DFT results

Compound	Space group	Case	Method	Remark	Result
hydrogen interstitial near the heterointerface of an amorphous La2O3 film on amorphous HfO2	-	site in a-La2O3 at 1.2 Å from interface no. 1, bound to 1 O in the +1 state and to 3 La in the -1 state, Fermi energy at the a-La2O3 valence band edge, vs. H2 molecules	r2SCAN meta-GGA	one site in one model; not converged with the cell's size; not checked against measurements	E_f (q = -1) 2.16 eV
MgO	Fm-3m	Li on Mg's site next to a vacancy of Mg, charge -1, spin 1, about C2v symmetry, nucleus: Li with 6 O at 2.08 to 2.24 Å, part of the defect, 2.22 Å from the atom with the most spin	HSE06 hybrid DFT	-	contact hyperfine coupling to the lithium-7 nucleus -1.28 MHz; dipolar HFCC A_dip of ⁷Li (A∥ = A_iso + 2A_dip) -1.09 MHz; ⁷Li quadrupolar coupling constant CQ 0.03 MHz; atomic spin population (Voronoi partitioning) -0.006 electrons; site-projected net spin of p character (PAW sphere) -0.001 electrons
O vacancy with added H near the Al2O3/GaN(0001) interface	-	4.8 Å inside the a-Al2O3 layer, measured from interface 1 with the Ga-face (0001) of GaN	r2SCAN meta-GGA	one site in one model; includes a wider rearrangement of the stack; the defect moves or rebonds away from this site; a lower structure may be missing; the passivant doesn't stay bonded at the defect; not checked against measurements	binding energy (BE) relative to gas-phase atomic H (EF − E_VBM = 0 in GaN, positive means bound) 3.07 eV; E_bind(H) (isolated-atom reference, exothermic positive, EF at midgap of GaN) 1.89 eV
subsurface interstitial O under the Al-terminated Al3Ta(110) surface	-	1.4 O atoms/nm², most stable site 2.15 to 5 Å deep	rev-vdW-DF2	-	maximum host-atom displacement 0.21 Å; lattice distortion energy of the host 0.54 eV
step SiH2Cl2* → SiH2Cl* + Cl* on EtCp-precovered CoSi(100) (Co/Si termination, 1.9 EtCp nm⁻²)	-	supercell area of 1.56 nm²	RPBE//rev-vdW-DF2	not checked against measurements; it may split as it lands	ΔE_rxn (species adsorbed separately) -0.26 eV
Pca2_1 Hf0.5Zr0.5O2:(Al,Ti) with 6.25% Al and 3.12% Ti on the cation sublattice and 1.56% charge-compensating V_O on the O sublattice	-	zero stress, single Zr15Hf14Al2TiO63 SQS cell, homogeneous polarization switching with polar and spacer layers interchanged	DFT-LDA	not checked against measurements	ferroelectric switching barrier 38.7 meV per formula unit; relative energy of the reversed state (initial state = 0, dopants not redistributed) 23.4 meV per formula unit; spontaneous polarization Ps (half the switched charge along c) 45.6 μC/cm²
Ta2Si (ditantalum silicide)	#140	-	r2SCAN meta-GGA	not checked against measurements	area-normalized bulk ballistic conductance G_bal/A along [010] at 300 K 0.412 ×10¹⁵ S/m²
amorphous Si2N2O with 1.7 × 10¹⁴ NH2/cm², 3.4 × 10¹⁴ OH/cm² and 3.4 × 10¹⁴ NH/cm²	-	etch step (*N)(*O)2Si(OH) + H2O(g) → (*N)(*O)Si(OH)2 + *OH (H2O breaking the Si-O back bond), Si site, reactant r(Si-O) = 1.62, 1.63, 1.63 Å and r(Si-N) = 1.71 Å, rupture of the 1.63 Å bond, A_cell = 1.18 nm²	rev-vdW-DF2//r2SCAN+rVV10	not checked against measurements; one patch of a glass that a learned potential made; one site of one small amorphous model; the surface is metastable, as it has a lower form	adsorption energy ΔE_ads of the unreacted species (more negative = more strongly bound) -0.95 eV; E(product) − E(separated reactants) at the best site found -0.22 eV
HfZrO4 (HZO)	#7	Mg–vacancy defect pair (Mg_Hf–V_O), on the O sublattice with 2 Hf and 1 Zr neighbours, average bond length 2.11 Å, total magnetization 1 μB for q = +1 and 0 μB for q = 0	HISS	one charge is never the lowest (negative U); such values missed their lab check	relaxation energy in charge state +1, from the equilibrium geometry of charge state 0 1.48 eV; Huang–Rhys factor on the q = +1 potential energy surface, starting from the q = 0 structure 38; ħΩ (charge +1, +1/0 configuration coordinate) 35 meV; relaxation energy in charge state 0, from the equilibrium geometry of charge state +1 1.56 eV; Huang–Rhys factor on the q = 0 potential energy surface, starting from the q = +1 structure 36; ħΩ (charge 0, +1/0 configuration coordinate) 39 meV
the reaction SiH2I2* → SiH2I* + I* on Si-terminated tetragonal WSi2(112) precovered with 8.0 Cl per nm²	-	1.24 nm² cell	r2SCAN+rVV10//rev-vdW-DF2	the same calculation in rev-vdW-DF2 missed its lab check on clean surfaces' barriers; the surface itself rearranges; the layer rearranges into a higher form than its reference, and a lower one may exist; the layer has a lower arrangement that the search missed; counts from the reactant's rearranged layer; the top may be too high, as its layer is in a higher form than the reactant's; may include a further rebuilding of the surface; no saddle, and the path may rise further	E_max(proposed path) − E(separately adsorbed products) 3.23 eV
O_i near SiO2 on polar-face 4H-SiC (model 3)	-	0.7 Å into the amorphous SiO2 from interface 1, the Si face, (0001), of 4H-SiC against SiO2, bonded to 1 C + 1 Si at charge +2, bonded to 2 Si at charge -2, Fermi level at the VBM of 4H-SiC, against O2 molecules	HSE06 hybrid DFT	one site in one model; not checked against measurements	E_f (q = +2) -4.48 eV; E_f (q = +1) -3.86 eV; E_f (q = 0) -3.58 eV; E_f (q = -2) 3.74 eV
the fourth transition state in the aqueous cleavage of the Si-Ge bond of SiF3-Ge(GeH3)3 (a cluster model of SiGe) by OH⁻	-	3 further explicit waters, etchant at 1 mol/L, associative path; at this point: H transfer	B3LYP-D4/C-PCM	-	d(Si–Ge) for the bond to the leaving group 4.336 Å; magnitude of the imaginary frequency ν‡ 292 cm⁻¹
α-cristobalite SiO2(101) slab bearing 4.9 single silanols (≡Si-OH) per square nanometer of surface	-	band of the symmetric C-H stretch of CH3 bonded to Si (3 modes per cell) at the reacting site before the step O-SiMe3* + GaMe3 → O-GaMe2* + SiMe4 (earlier: SiMe3(NMe2) binds at O-H and loses NMe2 as HNMe2), 1.6 nm² surface cell	r2SCAN+rVV10	such values missed their lab check in r2SCAN+rVV10	harmonic vibrational frequency (intensity-weighted average) 3008 cm⁻¹; anharmonic wavenumber estimated from a Morse potential 2882 cm⁻¹; ω_harm (D in place of H) 2162 cm⁻¹
4H-SiC	P63mc	C on Si's site next to a vacancy of Si, on the hexagonal site of Si and the quasi-cubic site of Si, net spin 0 μB at charge 0 and 1 μB at charge -1, in a metastable form at charge -1	HISS	the spin is unsure; may be a broken-symmetry spin state; this method missed its lab check	(0/-1) thermodynamic transition level above the valence band edge 2.02 eV; (0/-1) thermodynamic transition level below the conduction band edge 1.66 eV
ZnO (P63mc) with Br on 1.39% of the O sites (5.9×10²⁰ cm⁻³)	-	periodic array of neutral dopants, at the undoped r2SCAN lattice, no spin-orbit coupling	LAK on r2SCAN geometries	the same calculation in HSE06 missed its lab check	c-axis optical effective mass of the undoped host at the same electron density in the rigid-band approximation 0.389 mₑ; m*_opt ⊥ c (undoped host, rigid bands, same n) 0.403 mₑ
HF on the Al/Ru-terminated (110) surface of RuAl	-	-	detailed balance with unit sticking on RPBE//rev-vdW-DF2	the same calculation in rev-vdW-DF2 missed its lab check on binding energies	log10 of the thermal desorption rate constant k_des in s⁻¹ at 200 °C 13.6; log10 of the thermal desorption rate constant k_des in s⁻¹ at 300 °C 13.5; log10 of the thermal desorption rate constant k_des in s⁻¹ at 400 °C 13.5
wurtzite AlN with Sr on 8.33% of the cation sites and Hf on 8.33% of the cation sites	-	stress-free, one quasi-random Al40Sr4Hf4N48 cell, uniform polarization reversal through the layered hexagonal structure	DFT (PBEsol)	not checked against measurements	ferroelectric switching barrier 216.9 meV per formula unit; relative energy of the reversed state (initial state = 0, dopants not redistributed) 23.5 meV per formula unit; spontaneous polarization Ps (half the switched charge along c) 122.4 μC/cm²
amorphous In-Ga-Zn oxide (In:Ga:Zn = 3:2:1)	-	O atom (bonded to 1 In, 2 Ga and 1 Zn; to 2 Ga and 1 Zn without the defect; 3.82 Å from the defect) at an O vacancy (charge +2; the missing O was bonded to 1 In, 2 Ga and 1 Zn; nearest metals Zn at 2.4 Å, Ga at 2.5 Å, In at 2.8 Å, Ga at 2.9 Å and Ga at 3.5 Å)	HSE06 on r2SCAN geometries	such values missed their lab check; a learned potential made the glass	¹⁷O NMR quadrupolar coupling parameter C_Q 3.24 MHz
Ir(111), with a quarter layer of O in fcc hollows (2×2)	-	Cl atom (bonded to 2 Ir of the surface) of reacted SiMe2Cl2 (split into C2H6ClSi (on Ir and O) and Cl (on Ir)), coverage 0.98 per nm²	PBEsol ΔSCF on r2SCAN+rVV10 geometries	its lab check passed, but had no case like this; other products may be lower	Cl 2p3/2 binding energy (referenced to the Fermi level, calibrated to one measured line) 198.29 eV
β-silicon nitride	-	Al–Si defect pair (Al_Si–Si_N), 3-fold Si-coordinated N site, mean distance 1.73 Å, total magnetic moment 0 μB for q = 0 and 1 μB for q = -1, metastable configuration for q = -1	HISS	one charge is never the lowest (negative U); the pair isn't bound at some charges; such values missed their lab check	relaxation energy in charge state 0, from the equilibrium geometry of charge state -1 1.29 eV; Huang–Rhys factor on the q = 0 potential energy surface, starting from the q = -1 structure 22; ħΩ (charge 0, 0/-1 configuration coordinate) 52 meV; relaxation energy in charge state -1, from the equilibrium geometry of charge state 0 1.52 eV; Huang–Rhys factor on the q = -1 potential energy surface, starting from the q = 0 structure 45; ħΩ (charge -1, 0/-1 configuration coordinate) 31 meV
V_Si near the interface of SiO2 on strain-relaxed Si0.25Ge0.75(001)	-	1.0 Å into the Si0.25Ge0.75 from interface 1, at a site bonded to 1 Ge + 1 O + 2 Si	TASK	one site in one model; one charge is only metastable; a nearby site is lower; a lower state of another sort isn't counted; includes a wider rearrangement of the stack; its rebonding leaves an atom further out short of a bond; the same calculation in HSE06 missed its lab check	Et − Ev (+1/0), Si0.25Ge0.75 -0.53 eV
AlGaSb2	#115	K-on-Al substitution, ordered alloy, chemical potentials referenced to the elemental phases	r2SCAN+rVV10 with HSE06 band edges	not converged with the cell's size; not checked against measurements	defect formation energy E^f for a mid-gap Fermi level 2.56 eV; most stable charge state with the Fermi level at midgap -2 e
monoclinic zirconia	#14	La–vacancy defect pair (La_Zr–V_O), charge +2, spin 1/2, on the O site with 3 Zr at a mean 2.09 Å, about C1 symmetry, nucleus: Zr with 7 O at 2.07 to 2.22 Å, 4.37 Å from the atom with the most spin	PBEsol on HSE06 geometries	-	quadrupole interaction constant eQV_zz/h for zirconium-91 -39.4 MHz; atomic spin population (Voronoi partitioning) 0.000 electrons
CaSi (calcium monosilicide)	#63	C–vacancy defect pair (C_i–V_Ca), in a hole beside the vacant site	PBEsol + defect scattering theory	not checked against measurements	average residual resistivity per at.% over crystal directions, dilute limit 67.3 μΩ cm per at.%
amorphous Ga-Zn-O with Ga:Zn = 2:1	-	O atom (bonded to 3 Ga at 1.86 to 1.92 Å), melt-quench model no. 8, without defects	r2SCAN with semicore states	such values missed their lab check; a learned potential made the glass	¹⁷O NMR quadrupolar coupling parameter C_Q 6.29 MHz
Ge4Se3S	#2	Br-on-Se substitution, atomically ordered alloy, substitution at the 2i Wyckoff site, 3 neighbouring Ge atoms, average site–Ge distance 2.56 Å	DD-RSH-CAM	a charge may not be stable; a further charge may be stable; this method missed its lab check	most positive stable charge state 1 e; lowest stable charge state q -1 e
H_i close to the Si(001)–HfSiO4 boundary	-	0.2 Å into the amorphous HfSiO4 from interface 2, the lower (001) face of Si against HfSiO4, bonded to 2 Si at charge +1, bonded to 1 Si at charge -1	HSE06 hybrid DFT	one site in one model; this method missed its lab check; includes rebonding	unrelaxed charge transition level (0 → -1, initial-state geometry) with respect to the valence band top of Si 1.15 eV; Franck-Condon relaxation energy in charge state -1 after the vertical transition from 0 0.44 eV; unrelaxed charge transition level (-1 → 0, initial-state geometry) with respect to the valence band top of Si 0.16 eV; Franck-Condon relaxation energy in charge state 0 after the vertical transition from -1 0.55 eV; ΔQ (0/-1) 3.3 amu^½ Å
(OH + H)/AlN(10-10) (one Al-OH bond per top Al, one N-H bond per top N)	-	Ti atom (in C6H18N3Ti; bonded to 3 N, and to O of the surface) of the adsorbed product of the step O-H* + Ti(NMe2)4 → O-Ti(NMe2)3* + HNMe2, θ = 1.08 nm⁻²	HSE06 ΔSCF on r2SCAN+rVV10 geometries	its lab check passed, but had no case like this; the surface is metastable, as it has a lower form; its calibration, in a metal, may not carry over; the product may have lower forms; less sure for a transition metal in a compound	binding energy Eb of the titanium 2p3/2 level with respect to the vacuum level of the surface without adsorbates (calibrated to one measured line) 461.10 eV
amorphous HfO2 with 6.7 OH per nm²	-	band of the O-H stretch of OH bonded to two Hf (one mode per cell) at the reacting site before the step O-H* + HfCl4 → O-HfCl3* + HCl, 1.2 nm² cell	r2SCAN+rVV10	not checked against measurements; one small patch, and a learned potential made the glass	infrared intensity I⊥ (per cell, field perpendicular to the surface plane) 45 km/mol
amorphous Ga-Zn-O with Ga:Zn = 1:5	-	Zn atom (with a share of the trapped electrons; neighbours O at 1.97, 2.12 and 2.18 Å; nearest metal Zn at 2.46 Å; 1.78 Å from the defect) at an O vacancy holding one H (charge -1; as H on metal; the missing O was bonded to 4 Zn; nearest metals Zn at 1.6 Å, Zn at 1.8 Å, Zn at 2.1 Å, Zn at 2.3 Å and Zn at 3.1 Å)	r2SCAN meta-GGA	a learned potential made the glass; it may ionize in a larger cell; metals trap two of the electrons, and in HSE06 such forms are almost never as stable as charge +1	s-electron gain inside the atomic sphere vs. the same atom with no defect 0.11
amorphous In-Zn-O with In:Zn = 5:1	-	In atom (bonded to 5 O; 3.62 Å from the defect) at an O vacancy with one H 2.3 Å away (charge -1; as H on metal; the missing O was bonded to 1 In and 2 Zn; the metals nearest to the vacant site are Zn at 1.5 Å, Zn at 1.6 Å, In at 1.8 Å, In at 3.0 Å and In at 3.7 Å)	r2SCAN meta-GGA	such values missed their lab check, which had only other elements; a learned potential made the glass; it may ionize in a larger cell; metals trap two of the electrons, and in HSE06 such forms are almost never as stable as charge +1	¹¹⁵In quadrupole coupling C_Q (eQV_zz/h) 113 MHz; quadrupolar asymmetry 0.47
reaction Rh(CH2CHCH2)(CO)2* → Rh(CH2CHCH2)(CO)* + CO* on Al/Rh-terminated RhAl(110) precovered with 5.9 CH3 per nm²	-	supercell area of 1.01 nm²	harmonic transition-state theory on rev-vdW-DF2	this method missed its lab check on clean surfaces' barriers; the saddle has no imaginary mode on a rigid slab; may be too fast, as any rise to the separated fragments isn't counted	log10(k1/s⁻¹), forward step, T = 200 °C 8.9; log10(k1/s⁻¹), forward step, T = 300 °C 9.6; log10(k1/s⁻¹), forward step, T = 400 °C 10.1; log10 of the reactive sticking coefficient at 300 °C, neglecting site blocking by the layer 0.0